At the r²SCAN level, Na<sub>2</sub>Li<sub>2</sub>NbO<sub>4</sub> (#13) shows a reflectance difference between polarizations at 633 nm of 8 points, an avg. imaginary dielectric constant from band-to-band transitions (800–2500 nm) of 1.9, a spectrally averaged (700–1350 nm) volume-normalised absorption of a small nanosphere in water of 29.4 μm² per μm³ and a spectrally averaged (400–700 nm) volume-normalised absorption of a small nanosphere in water of 3.2 μm² per μm³. At the r²SCAN level, K<sub>2</sub>Li<sub>2</sub>Ba<sub>4</sub>Ag<sub>4</sub>Po<sub>3</sub>Te<sub>9</sub> (#25) (wavelength: 633, thickness: 10) shows a reflectance difference between polarizations at 633 nm of 39 points and a CIELAB a* − b* of 37.